First-principles data

Q: What does r2SCAN+rVV10 give for tetragonal-phase HfO<sub>2</sub> with space group P42/nmc (lattice-matched to the polar phase's (011) plane under -1% biaxial strain, in its own preferred orientation by energy) (remark: the tetragonal cell is distorted, and is tetragonal only on average)?
A: The CN_eff(Hf) is 6.4, the average bond length of Hf is 2.128 Å, the CN_eff(O) is 3.2 and the average bond length of O is 2.129 Å.